First-principles data

With RPBE//rev-vdW-DF2, we obtain for the cyclo-CCCH2CHCCCHCH adsorption structure on Ir(100) (remark: the same calculation in rev-vdW-DF2 missed its lab check) a formation energy (reference species: CH4(g), H2(g)) of 10.27 eV. With rev-vdW-DF2, we obtain for CHOH adsorbed on Ru(0001) already carrying 5.9 Cl adatoms per square nanometre (1.02 nm² of surface per periodic cell) (remark: this method missed its lab check on clean surfaces; an adsorbed state may be short-lived) an energy of formation from CH4(g), H2O(g) and H2(g) of 1.42 eV and an adsorption energy penalty vs. the clean surface (positive = weaker binding) of 0.28 eV.